We ran optB88-vdW on C₆H₁₈AlCl₃N₂ [Pnma] (ε = +2% along [100], all other strain components zero) (remark: doubtful) and found that its directionally averaged hole effective mass (harmonic mean) is 3.298 mₑ.
When Sn₂GeSi [P6̄m2] is calculated with MS2 (remark: doubtful: it includes the strain energy of another functional's geometry), the formation enthalpy is 0.10 eV per atom.